Calculated properties

When CaINaTe (space group R3m, rhombohedral) is calculated with r2SCAN, the m_e* is 0.59 m₀.
When Zr4GeSi (space group I422) is calculated with LDA, the density of states within about 0.2 eV of the Fermi energy is 0.517 states/eV per atom.
When ordered Mg0.25Cd0.75Se0.25Te0.75 (space group Cm, monoclinic) is calculated with PBEsol, the θ_D from elastic constants is 165.3 K.
We ran PET-OMat-S (machine-learned potential) on Sc3NiCu2 (space group Cmmm) (+1.5% biaxial strain in the (001) plane) and found that its atomic volume is 16.9 Å³ per atom.
When Cu2LaLuO2Te2 (space group P4mm, tetragonal) is calculated with rSCAN (remark: doubtful: it includes the strain energy of another functional's geometry), the enthalpy of formation is -1.99 eV atom⁻¹.
We ran SOGGA11-X on S4TeZr (space group P2/m, monoclinic) (applied [100]–[010] shear of +1.8%) and found that its calculated bandgap is 2.99 eV.
We ran HISS+SOC on AgGeLaMgSi (space group C222_1, orthorhombic) and found that its atomic volume is 20.9 Å³ per atom.
We ran HSE06+BSE on CdF6Pb (space group R-3, rhombohedral) and found that its ground-state direct-exciton binding energy is 1.371 eV and its n at 589 nm including e–h interaction is 1.716.
We ran PBEsol on Br4CsInRb2 (space group P2/m, monoclinic) and found that its average ε_∞ is 3.166 and its n_avg (long-wavelength limit, mean over directions) is 1.779.
We ran PBEsol on Cd2S2TeZn (space group P3m1, trigonal) and found that its incompressibility is 54 GPa.
When AlLaZn (space group Imm2, orthorhombic) is calculated with optB88-vdW (remark: doubtful: it includes the strain energy of another functional's geometry), the enthalpy of formation is -0.44 eV atom⁻¹.
We ran PET-MAD-S 1.6+D3(BJ) (machine-learned potential) on FrGaS2 (space group C2/c, monoclinic) and found that its Voigt–Reuss–Hill shear modulus is 8.78 GPa, its E_VRH is 22.83 GPa, its Poisson's ratio (Voigt–Reuss–Hill average) is 0.300, its polycrystalline longitudinal elastic wave velocity v_l is 2.585 km/s, its polycrystalline shear wave velocity is 1.382 km/s and its θ_D from elastic constants is 144.4 K.
We ran PET-OMat-S (machine-learned potential) on As2BiH3Sr3Zn3 (space group R3, rhombohedral) (pressure: 7.5 GPa) and found that its lowest q = 0 optical phonon frequency ν_opt (minus sign if imaginary) is 73.09 cm-1.
When SrAg2PbS4 (space group I-42m) is calculated with HISS, the calculated bandgap is 0.00 eV.
When ordered Ga0.2Al0.8N (space group I-4, tetragonal) is calculated with LMBJ, the m_e* is 0.32 m₀.
When ordered GaP0.2As0.6Sb0.2 (space group Imm2, orthorhombic) is calculated with HSE06, the calculated minimum direct band gap is 1.159 eV.